{"formula": "cubic RuSi (ruthenium monosilicide)", "sg": "Pm-3m", "case": "Rh in solid solution, rich limits set by the pure elements or spontaneous vacancies, ignoring other compounds", "xc": "PBEsol on r2SCAN geometries", "remark": "not checked against measurements", "Q_int (equilibrium, Ru-rich, from the most stable site) [eV]": 7.83, "Q_int (equilibrium, Si-rich, from the most stable site) [eV]": 8.75}